Calculated properties

Crystal; Symmetry; Case; Functional; Remark; Result
ZnO; -; Cu substitutional on Zn (Cu_{Zn}), charge +1, 2 unpaired electrons, no free-carrier scattering, 1e20 defects/cm³; r2SCAN + T-matrix and Boltzmann transport; "this method missed its lab check on dopants that give free carriers; the defect's scattering is probably a little low; leaves out scattering by the defect's spin or reorientation; the change in the bonds probably reaches beyond the atoms calculated; sensitive to a small gap between the defect's levels"; "avg. phonon-defect scattering rate (ΔIFC only, f = 1.5 THz) 3.0 ns⁻¹; avg. phonon-defect scattering rate (ΔIFC only, f = 2 THz) 11 ns⁻¹; avg. phonon-defect scattering rate (ΔIFC only, f = 3 THz) 26 ns⁻¹; avg. phonon-defect scattering rate (ΔIFC only, f = 4 THz) 20 ns⁻¹"
zinc blende Ge0.5Si0.5; -; C interstitial defect (C_{i}), ordered model, charge +1, 1 unpaired electron, no free-carrier scattering, 1e20 defects/cm³; HSE06 (partly with r2SCAN force constants) + T-matrix and Boltzmann transport; "the same calculation in r2SCAN missed its lab check on dopants that give free carriers; leaves out scattering by the defect's spin or reorientation; from a small supercell, whose images affect the defect strongly; the real, disordered material conducts heat much less well"; "avg. phonon-defect scattering rate (ΔIFC only, f = 0.5 THz) 0.035 ns⁻¹; avg. phonon-defect scattering rate (ΔIFC only, f = 1 THz) 0.71 ns⁻¹; avg. phonon-defect scattering rate (ΔIFC only, f = 1.5 THz) 7.3 ns⁻¹; avg. phonon-defect scattering rate (ΔIFC only, f = 2 THz) 93 ns⁻¹; avg. phonon-defect scattering rate (ΔIFC only, f = 3 THz) 66 ns⁻¹; avg. phonon-defect scattering rate (ΔIFC only, f = 4 THz) 57 ns⁻¹"
BN; F-43m, no. 216; Fe interstitial defect (Fe_{i}), charge -1, 1 unpaired electron, no free-carrier scattering, 1e20 defects/cm³; r2SCAN + T-matrix and Boltzmann transport; "this method missed its lab check on dopants that give free carriers; the defect's scattering is probably a little low; leaves out scattering by the defect's spin or reorientation"; "avg. phonon-defect scattering rate (ΔIFC only, f = 3 THz) 0.77 ns⁻¹; avg. phonon-defect scattering rate (ΔIFC only, f = 4 THz) 3.0 ns⁻¹; avg. phonon-defect scattering rate (ΔIFC only, f = 6 THz) 86 ns⁻¹; avg. phonon-defect scattering rate (ΔIFC only, f = 8 THz) 100 ns⁻¹; avg. phonon-defect scattering rate (ΔIFC only, f = 12 THz) 210 ns⁻¹; avg. phonon-defect scattering rate (ΔIFC only, f = 16 THz) 220 ns⁻¹"
MgO; Fm-3m; V on Mg's site, charge +1, 2 unpaired electrons, no free-carrier scattering, 1e20 defects/cm³; PBEsol (partly with r2SCAN force constants) + T-matrix and Boltzmann transport; "the same calculation in r2SCAN missed its lab check on dopants that give free carriers; the defect's scattering is probably a little low; leaves out scattering by the defect's spin or reorientation; sensitive to a small gap between the defect's levels"; "avg. phonon-defect scattering rate (ΔIFC only, f = 2 THz) 0.054 ns⁻¹; avg. phonon-defect scattering rate (ΔIFC only, f = 3 THz) 0.23 ns⁻¹; avg. phonon-defect scattering rate (ΔIFC only, f = 4 THz) 0.60 ns⁻¹; avg. phonon-defect scattering rate (ΔIFC only, f = 6 THz) 4.0 ns⁻¹; avg. phonon-defect scattering rate (ΔIFC only, f = 8 THz) 28 ns⁻¹; avg. phonon-defect scattering rate (ΔIFC only, f = 12 THz) 92 ns⁻¹"
GaInZnO4; R3m, no. 160; S substitutional on O (S_{O}), ordered model, (1 Ga + 3 Zn)-coordinated O site, neutral, 1e20 defects/cm³; PBEsol (partly with r2SCAN force constants) + T-matrix and Boltzmann transport; "the same calculation in r2SCAN missed its lab check; the real, disordered material conducts heat much less well"; avg. phonon-defect scattering rate (ΔIFC only, f = 0.5 THz) 0.0042 ns⁻¹
wurtzite GaN; P63mc; Co on Ga's site, charge +2, no free-carrier scattering, 1e20 defects/cm³; r2SCAN + T-matrix and Boltzmann transport; "this method missed its lab check on dopants that give free carriers; the defect's scattering is probably a little low; the change in the bonds probably reaches beyond the atoms calculated"; "avg. phonon-defect scattering rate (ΔIFC only, f = 1 THz) 0.0073 ns⁻¹; avg. phonon-defect scattering rate (ΔIFC only, f = 1.5 THz) 0.048 ns⁻¹; avg. phonon-defect scattering rate (ΔIFC only, f = 2 THz) 0.20 ns⁻¹; avg. phonon-defect scattering rate (ΔIFC only, f = 3 THz) 1.8 ns⁻¹; avg. phonon-defect scattering rate (ΔIFC only, f = 4 THz) 11 ns⁻¹; avg. phonon-defect scattering rate (ΔIFC only, f = 6 THz) 48 ns⁻¹"
wurtzite BeO; -; As interstitial defect (As_{i}), charge +3, no free-carrier scattering, 1e20 defects/cm³; r2SCAN + T-matrix and Boltzmann transport; "this method missed its lab check on dopants that give free carriers; the defect's scattering is probably a little low"; "avg. phonon-defect scattering rate (ΔIFC only, f = 3 THz) 3.3 ns⁻¹; avg. phonon-defect scattering rate (ΔIFC only, f = 4 THz) 12 ns⁻¹; avg. phonon-defect scattering rate (ΔIFC only, f = 6 THz) 170 ns⁻¹; avg. phonon-defect scattering rate (ΔIFC only, f = 8 THz) 270 ns⁻¹; avg. phonon-defect scattering rate (ΔIFC only, f = 12 THz) 260 ns⁻¹; avg. phonon-defect scattering rate (ΔIFC only, f = 16 THz) 300 ns⁻¹"
α-Al2O3; R-3c, no. 167; Ni interstitial defect (Ni_{i}), neutral, 1e20 defects/cm³; r2SCAN + T-matrix and Boltzmann transport; this method missed its lab check; "avg. phonon-defect scattering rate (ΔIFC only, f = 2 THz) 3.6 ns⁻¹; avg. phonon-defect scattering rate (ΔIFC only, f = 3 THz) 38 ns⁻¹; avg. phonon-defect scattering rate (ΔIFC only, f = 4 THz) 210 ns⁻¹; avg. phonon-defect scattering rate (ΔIFC only, f = 6 THz) 160 ns⁻¹; avg. phonon-defect scattering rate (ΔIFC only, f = 8 THz) 160 ns⁻¹; avg. phonon-defect scattering rate (ΔIFC only, f = 12 THz) 170 ns⁻¹"
3C-SiC; F-43m; Cu on C's site, neutral, 3 unpaired electrons, 1e20 defects/cm³; PBEsol (partly with r2SCAN force constants) + T-matrix and Boltzmann transport; "the same calculation in r2SCAN missed its lab check; leaves out scattering by the defect's spin or reorientation; from a small supercell, whose images affect the defect strongly"; "avg. phonon-defect scattering rate (ΔIFC only, f = 2 THz) 0.33 ns⁻¹; avg. phonon-defect scattering rate (ΔIFC only, f = 3 THz) 2.1 ns⁻¹; avg. phonon-defect scattering rate (ΔIFC only, f = 4 THz) 12 ns⁻¹; avg. phonon-defect scattering rate (ΔIFC only, f = 6 THz) 210 ns⁻¹; avg. phonon-defect scattering rate (ΔIFC only, f = 8 THz) 140 ns⁻¹; avg. phonon-defect scattering rate (ΔIFC only, f = 12 THz) 110 ns⁻¹"
monoclinic HfO2; P2_1/c, no. 14; Mg substitutional on Hf (Mg_{Hf}), charge +1, 1 unpaired electron, no free-carrier scattering, 1e20 defects/cm³; PBEsol (partly with r2SCAN force constants) + T-matrix and Boltzmann transport; "the same calculation in r2SCAN missed its lab check on dopants that give free carriers; the defect's scattering is probably a little low; leaves out scattering by the defect's spin or reorientation; the host's anharmonic force constants fit less well than usual; rough, as a distortion around the defect is nearly unstable"; "avg. phonon-defect scattering rate (ΔIFC only, f = 1.5 THz) 170 ns⁻¹; avg. phonon-defect scattering rate (ΔIFC only, f = 2 THz) 130 ns⁻¹; avg. phonon-defect scattering rate (ΔIFC only, f = 3 THz) 100 ns⁻¹; avg. phonon-defect scattering rate (ΔIFC only, f = 4 THz) 98 ns⁻¹; avg. phonon-defect scattering rate (ΔIFC only, f = 6 THz) 130 ns⁻¹; avg. phonon-defect scattering rate (ΔIFC only, f = 8 THz) 130 ns⁻¹"
cubic diamond (C); -; substitutional Be impurity (Be_{C}), charge +1, 3 unpaired electrons, no free-carrier scattering, 1e20 defects/cm³; PBEsol (partly with r2SCAN force constants) + T-matrix and Boltzmann transport; "the same calculation in r2SCAN missed its lab check on dopants that give free carriers; leaves out scattering by the defect's spin or reorientation; from a small supercell, whose images affect the defect strongly"; "avg. phonon-defect scattering rate (ΔIFC only, f = 4 THz) 0.30 ns⁻¹; avg. phonon-defect scattering rate (ΔIFC only, f = 6 THz) 1.5 ns⁻¹; avg. phonon-defect scattering rate (ΔIFC only, f = 8 THz) 5.1 ns⁻¹; avg. phonon-defect scattering rate (ΔIFC only, f = 12 THz) 52 ns⁻¹; avg. phonon-defect scattering rate (ΔIFC only, f = 16 THz) 150 ns⁻¹; avg. phonon-defect scattering rate (ΔIFC only, f = 24 THz) 110 ns⁻¹"
beta-Ga2O3; C2/m, no. 12; As interstitial defect (As_{i}), charge +5, no free-carrier scattering, 1e20 defects/cm³; HSE06 (partly with r2SCAN force constants) + T-matrix and Boltzmann transport; "the same calculation in r2SCAN missed its lab check on dopants that give free carriers; the defect's scattering is probably a little low; the longest shear waves are probably too slow"; avg. phonon-defect scattering rate (ΔIFC only, f = 1 THz) 5.8 ns⁻¹